We ran GLLB-SC on rock-salt BaS (No. 225) (under biaxial strain of -1.5% in the (111) plane) and found that its m_e* is 0.46 m_0.